DFT results

1. Pt [Fm-3m], S trapped at a vacancy: PBEsol on rescaled r²SCAN geometries (remark: not checked against measurements; run without spin, though r2SCAN would give the crystal moments; the small cell strains the interstitial, raising its energy) log10 of the vacancy concentration per host atom required to trap 50% of the S at 100 °C -35.2, log10 of the vacancy concentration per host atom required to trap 50% of the S at 400 °C -20.0, log10 of the vacancy concentration per host atom required to trap 50% of the S at 800 °C -13.0